Simulation summary

AgMg2Sr (Cmcm, orthorhombic) by r²SCAN -> interband ε_2 at 3 eV 3.8, interband ε_2 at 5 eV 1.5